First-principles data

zinc-blende indium phosphide(110) (No. 216), 6.3 Å slab / PBE / surface energy γ 0.64 J/m2; vs experiment: surface energy = 0.86 J/m² ((110) face, fracture surface energy)
L10 NiCu(110), 7.0 Å slab / MACE-MPA-0 (machine-learned potential) / surface energy γ 1.84 J/m2
Ti4MoN5(100) (No. 12), 17.2 Å slab / PBEsol / surface energy γ 2.91 J/m2
manganese disulfide(001) (No. 205), 5.4 Å slab / r2SCAN (remark: doubtful: it includes the strain energy of another functional's geometry) / surface energy γ 0.35 J/m2
CaMg(11-20) (No. 166), 11.1 Å slab / PBE / surface energy γ 0.48 J/m2
La2NiSi3 (P-6m2), (11-20) surface, 4.0 Å film / LDA / surface energy γ 1.41 J/m2
ZnTe (F-43m), (110) surface, 12.9 Å film / RPBE (remark: doubtful: it includes the strain energy of another functional's geometry) / surface energy γ 0.19 J/m2; vs experiment: surface energy = 0.56 J/m² ((110) face, fracture energy, fracture experiments)
InScO3 (P63/mmc), (10-10) surface, 12.0 Å film / LDA (remark: doubtful: it includes the strain energy of another functional's geometry) / surface energy γ 1.39 J/m2
SrMgScCd(110) (No. 99), 10.4 Å slab / LDA / surface energy γ 0.80 J/m2
MgZnO2(11-20) (No. 166), 4.5 Å slab / PBE / surface energy γ 2.11 J/m2
dicalcium cuprate(010) (No. 71), 3.8 Å slab / revPBE (remark: doubtful: it includes the strain energy of another functional's geometry) / surface energy γ 1.05 J/m2
RhPt (R-3m), (10-10) surface, 3.9 Å film / r2SCAN / surface energy γ 2.22 J/m2
HfMoN2(11-20) (No. 187), 7.3 Å slab / PBE / surface energy γ 1.32 J/m2
ZrTiN2(11-20) (No. 187), 4.6 Å slab / vdW-DF-cx (remark: doubtful: it includes the strain energy of another functional's geometry) / surface energy γ 3.10 J/m2
Al2Cu(010) (No. 63), 5.8 Å slab / EAM (force field) / surface energy γ 1.33 J/m2
CuSc(010) (No. 63), 19.8 Å slab / PET-OMAD-S (machine-learned potential) / surface energy γ 1.10 J/m2
rutile-type tungsten dioxide(100), 15.0 Å slab / AM05 / surface energy γ 1.63 J/m2
PdNi (R-3m), (11-20) surface, 6.7 Å film / EAM (force field) / surface energy γ 1.77 J/m2
BiSb3S2Te4(010) (No. 8), 4.2 Å slab / PBE / surface energy γ 0.15 J/m2
m-zirconia(100), 15.2 Å slab / PBE (remark: doubtful: it includes the strain energy of another functional's geometry) / surface energy γ 1.44 J/m2; vs experiment: ZrO2 (monoclinic, P21/c): mean surface energy = 2.9 J/m² (surface enthalpy, hydrated surface, averaged over facets, calorimetry on nanoparticles)
CoFe(10-10) (No. 166), 5.7 Å slab / MEAM (force field) / surface energy γ 2.27 J/m2
hafnium silicate(100) (No. 31), 7.5 Å slab / r2SCAN (remark: doubtful: it includes the strain energy of another functional's geometry) / surface energy γ 1.16 J/m2
TaWMo(010) (No. 65), 13.5 Å slab / PBE / surface energy γ 2.96 J/m2
CsCd4P3(11-20) (No. 166), 10.9 Å slab / PBE+D3(BJ) (remark: doubtful: it includes the strain energy of another functional's geometry) / surface energy γ 0.65 J/m2
LiFeN (P63mc), (11-20) surface, 8.8 Å film / PBE (remark: doubtful: it includes the strain energy of another functional's geometry) / surface energy γ 1.54 J/m2
TaW (Cmme), (010) surface, 9.2 Å film / PBEsol / surface energy γ 3.03 J/m2
hcp copper(10-10) (No. 194), 10.9 Å slab / LDA (remark: doubtful: it includes the strain energy of another functional's geometry) / surface energy γ 1.84 J/m2; vs experiment: Cu (Fm-3m): mean surface energy = 1.65 J/m²
Si2N2O (Cmc21), (010) surface, 8.3 Å film / PBEsol+D3(BJ) (remark: doubtful: it includes the strain energy of another functional's geometry) / surface energy γ 2.55 J/m2
RuCoNiSi6(100) (No. 44), 3.8 Å slab / r2SCAN (remark: doubtful: it includes the strain energy of another functional's geometry) / surface energy γ 1.58 J/m2
InAlBi2(010) (No. 38), 6.0 Å slab / MACE-MPA-0 (machine-learned potential) / surface energy γ 0.11 J/m2
Ti2Ag(110) (No. 139), 10.4 Å slab / EAM (force field) / surface energy γ 1.27 J/m2
ZrGa3(100) (No. 139), 7.8 Å slab / r2SCAN (remark: doubtful: it includes the strain energy of another functional's geometry) / surface energy γ 1.63 J/m2